When a neutral Mg vacancy (site 1 of 3) in Mg6VCrO8 (P4/mmm) (32-atom cell, from the pure elements) is calculated with DFT (PBEsol), the energy of formation is 1.17 eV.
We ran PET-OMat-S (machine-learned potential) on a neutral Y vacancy (site 1 of 2) in Y2Sc3InN6 (Pm) (24-atom cell, from the pure elements) and found that its energy of formation is 8.60 eV.
We ran BEEF-vdW on V_{Pb}^{0} (site 1 of 3) in ordered PbS0.8Te0.2 (Immm) (30-atom cell, from the pure elements) (remark: doubtful: it includes the strain energy of another functional's geometry) and found that its energy of formation is 1.81 eV.
When a neutral Nb-on-Ta antisite (site 2 of 2) in TaNbAsP (Pc) (32-atom cell, from the pure elements) is calculated with DFT (PBEsol), the energy of formation is -0.23 eV.